Simulation summary

LaYBi (P4/nmm, no. 129), neutral v<sub>La</sub>, 24-atom supercell, elemental reference states
functional: r²SCAN+D3(BJ)
remark: doubtful: it includes the strain energy of another functional's geometry
formation energy: 2.82 eV

HfTiMo<sub>2</sub>N<sub>2</sub> (Pm, no. 6), neutral Hf<sub>i</sub>, 24-atom supercell, elemental reference states
functional: PET-MAD-S 1.6 (machine-learned potential)
formation energy: 7.21 eV

NbPd<sub>14</sub>Al (P4/mmm, no. 123), neutral Nb<sub>Pd</sub> (site 5 of 5), 32-atom supercell, elemental reference states
functional: MACE-MPA-0 (machine-learned potential)
formation energy: -1.31 eV

Ti<sub>2</sub>NbSn (Ama2, no. 40), neutral Sn<sub>Ti</sub> (site 2 of 2), 32-atom supercell, elemental reference states
functional: optB88-vdW
remark: doubtful: it includes the strain energy of another functional's geometry
formation energy: 1.03 eV

Sc<sub>6</sub>In<sub>2</sub>N (Fm-3m, no. 225), neutral v<sub>In</sub>, 36-atom supercell, elemental reference states
functional: BEEF-vdW
remark: doubtful: it includes the strain energy of another functional's geometry
formation energy: 3.55 eV

CoNi<sub>2</sub>CuAl<sub>4</sub> (R-3m, no. 166), neutral Al<sub>Ni</sub>, 32-atom supercell, elemental reference states
functional: SevenNet-l3i5 (machine-learned potential)
formation energy: 1.80 eV

La<sub>8</sub>AsTe<sub>4</sub>S<sub>3</sub> (R-3m, no. 166), neutral As<sub>i</sub>, 32-atom supercell, elemental reference states
functional: DFT (r2SCAN)
formation energy: 2.05 eV

Y<sub>8</sub>CTe<sub>3</sub>S<sub>3</sub> (R-3m, no. 166), neutral v<sub>Y</sub> (3-fold site), 30-atom supercell, elemental reference states
functional: GAM
remark: doubtful: it includes the strain energy of another functional's geometry
formation energy: 0.77 eV

ZnSn<sub>2</sub> (Fm-3m, no. 225), neutral v<sub>Sn</sub>, supercell of 24 atoms, under tin-rich conditions
functional: r²SCAN+SOC
remark: doubtful
formation energy: 0.46 eV

Y<sub>3</sub>Au<sub>2</sub>Ag<sub>3</sub> (P31m, no. 157), neutral H<sub>i</sub>, 24-atom supercell, elemental reference states
functional: hybrid DFT (HSE06)
remark: doubtful: it includes the strain energy of another functional's geometry
formation energy: -0.20 eV

Ba<sub>2</sub>Ga<sub>3</sub>Si (P-6m2, no. 187), neutral Ba<sub>i</sub>, 24-atom supercell, elemental reference states
functional: DFT (r2SCAN)
formation energy: 2.72 eV

Pt<sub>3</sub>Ag<sub>3</sub>Te<sub>8</sub> (R-3m, no. 166), neutral Te<sub>Ag</sub> (6-fold site), 28-atom supercell, elemental reference states
functional: hybrid DFT (HSE06)
remark: doubtful: it includes the strain energy of another functional's geometry
formation energy: 0.49 eV